Simulation summary

According to r2SCAN, monoclinic Sc9N5 (Cm, No. 8) (spin polarisation off) has a density of 3.67 g/cm3, an energy of cohesion of 5.80 eV per atom and a density of states at the Fermi level of 0.595 per eV per atom.

At the r2SCAN level, La3Pd4 (R-3) shows a density of 8.51 g/cm3, a ΔE vs. competing phases of 8 meV atom⁻¹, an energy of cohesion of 4.88 eV per atom and a density of states at the Fermi level of 0.60 per eV per atom.

According to r2SCAN+rVV10, cubic In26TlP27 (F-43m, No. 216) has a density of 4.85 g/cm3, a ΔE vs. competing phases of 8 meV atom⁻¹ and an energy of cohesion of 3.42 eV per atom.

At the r2SCAN level, monoclinic Ta5ZrC5 (Cm, No. 8) shows a density of 12.96 g/cm3, a ΔE vs. competing phases of -4 meV atom⁻¹, an energy of cohesion of 8.38 eV per atom and a density of states at the Fermi level of 0.29 per eV per atom.

At the r2SCAN level, LiInS2 (Pna21) shows a density of 3.37 g/cm3, a ΔE vs. competing phases of -63 meV atom⁻¹ and an energy of cohesion of 3.61 eV per atom. When it is measured, the density is 3.52 g/cm³ (single crystal, as-grown, yellowish).

According to r2SCAN+rVV10, monoclinic V2Ti2C3 (C2/m, No. 12) has a density of 5.18 g/cm3, a ΔE vs. competing phases of -4 meV atom⁻¹, an energy of cohesion of 6.96 eV per atom and a density of states at the Fermi level of 0.38 per eV per atom.

At the r2SCAN+rVV10 level, rhombohedral AlZnAsS (R3m, No. 160) shows a density of 3.93 g/cm3, a ΔE vs. competing phases of 4 meV atom⁻¹ and an energy of cohesion of 3.68 eV per atom.

According to r2SCAN, orthorhombic GeO (P212121, No. 19) has a density of 4.77 g/cm3, a ΔE vs. competing phases of 190 meV atom⁻¹ and an energy of cohesion of 4.53 eV per atom.

At the r2SCAN level, monoclinic Hf6CN5 (C2/m, No. 12) shows a density of 13.60 g/cm3, a ΔE vs. competing phases of 10 meV atom⁻¹, an energy of cohesion of 7.66 eV per atom and a density of states at the Fermi level of 0.25 per eV per atom.

At the r2SCAN level, trigonal AuBe35O36 (P3m1, No. 156) shows a density of 3.54 g/cm3, a ΔE vs. competing phases of 78 meV atom⁻¹ and an energy of cohesion of 6.14 eV per atom.

At the r2SCAN level, triclinic Ga7AgSi8O28 (P1, No. 1) shows a density of 4.32 g/cm3, a ΔE vs. competing phases of 68 meV atom⁻¹ and an energy of cohesion of 5.60 eV per atom.

According to r2SCAN, monoclinic Sr3LaC2N4F5 (Cm, No. 8) has a density of 4.44 g/cm3, a ΔE vs. competing phases of -4 meV atom⁻¹ and an energy of cohesion of 5.80 eV per atom.

At the r2SCAN+rVV10 level, rhombohedral PdLa2I2 (R-3m, No. 166) shows a density of 5.98 g/cm3, a ΔE vs. competing phases of 44 meV atom⁻¹, an energy of cohesion of 4.44 eV per atom and a density of states at the Fermi level of 0.19 per eV per atom.

According to r2SCAN, K3TiS3 (C2/m) has a density of 2.14 g/cm3, a ΔE vs. competing phases of 4 meV atom⁻¹ and an energy of cohesion of 3.82 eV per atom.

At the r2SCAN level, thoreaulite (Ta2SnO6) shows a density of 8.20 g/cm3, a ΔE vs. competing phases of -28 meV atom⁻¹ and an energy of cohesion of 6.77 eV per atom.

According to r2SCAN, monoclinic Mo3Eu2O12 (C2/c, No. 15) has a density of 5.50 g/cm3, a ΔE vs. competing phases of -22 meV atom⁻¹ and an energy of cohesion of 5.77 eV per atom.

At the r2SCAN level, Tl2TiO3 (Pnma) shows a density of 8.52 g/cm3, a ΔE vs. competing phases of 84 meV atom⁻¹ and an energy of cohesion of 4.89 eV per atom.

According to r2SCAN, triclinic CdAg7Li4 (P-1, No. 2) has a density of 7.39 g/cm3, a ΔE vs. competing phases of 13 meV atom⁻¹, an energy of cohesion of 2.43 eV per atom and a density of states at the Fermi level of 0.28 per eV per atom.

At the r2SCAN level, tetragonal CdPt5P (P4/mmm, No. 123) shows a density of 16.90 g/cm3, a ΔE vs. competing phases of -56 meV atom⁻¹, an energy of cohesion of 5.09 eV per atom and a density of states at the Fermi level of 0.40 per eV per atom.

At the r2SCAN level, orthorhombic ordered Sc0.5Al0.5N (Pna21, No. 33) shows a density of 3.42 g/cm3, a ΔE vs. competing phases of 177 meV atom⁻¹ and an energy of cohesion of 6.03 eV per atom.

According to r2SCAN, orthorhombic Pd3Ru3Ta2 (Pmmm, No. 47) has a density of 13.84 g/cm3, a ΔE vs. competing phases of 52 meV atom⁻¹, an energy of cohesion of 6.21 eV per atom and a density of states at the Fermi level of 0.61 per eV per atom.

At the r2SCAN level, monoclinic Ga7Gd24SbO48 (Cm, No. 8) shows a density of 7.64 g/cm3.

At the r2SCAN level, ilmenite-type SnZnO3 shows a density of 6.76 g/cm3, a ΔE vs. competing phases of 55 meV atom⁻¹ and an energy of cohesion of 4.37 eV per atom.

According to r2SCAN, Rh3Al4 (R-3m) has a density of 6.77 g/cm3, a ΔE vs. competing phases of 64 meV atom⁻¹, an energy of cohesion of 5.36 eV per atom and a density of states at the Fermi level of 0.48 per eV per atom.